{"compound": "ThRuOsGe2", "space_group": "I-4m2", "method": "r2SCAN", "average volume per atom [Å^3/atom]": 18.3}
{"compound": "Al₂Ga₄La", "space_group": "Immm", "method": "r2SCAN", "free-carrier plasma energy without interband screening [eV]": 3.81, "lowest principal unscreened plasma frequency [eV]": 1.92, "position of the lowest plasmon resonance [eV]": 13.95, "solar absorptance at zero transmittance [%]": 38, "light transmittance τv of a 10 nm layer [%]": 13, "energy width ΔE of the hyperbolic window [eV]": 0.10}